First-principles data

According to transition-state theory on rev-vdW-DF2//r2SCAN+rVV10 (no better than guessing on published processes), the initial uptake of MoO2Cl2 after the inhibitor 3-hexyne (100 Pa; a layer with a one-molecule gap in each cell wherever it stays) on clean Co(0001) vs. amorphous HfO2 with 6.7 OH/nm² (partial pressure of the precursor: 10 Pa) (remark: this method missed its lab check on sticking probabilities; first steps on ideal surfaces, not a film's selectivity; one patch of a glass that a learned potential made; the limits are for a further step that takes 1 s or no time; this approach missed its lab check on selectivity; uptake on Co(0001) may be too high) has a log10 uptake-rate ratio, Co(0001) over HfO2, at 550 °C (lower bound) of -3.1 and an upper limit of log10 of the uptake rate on Co(0001) over that on HfO2 at 550 °C of 0.4.